DFT results

Compound, Space group, Functional, Mean phonon frequency [cm-1], Debye temperature of the mean phonon frequency [K], Widest phonon gap [cm-1], Zero point energy [meV/atom], Isochoric specific heat at 298 K [J/(g K)]
Fe₃(O₂)₄(PO₄)₂, No. 12, r2SCAN+U, 427, 819, 236, 79.4, 0.771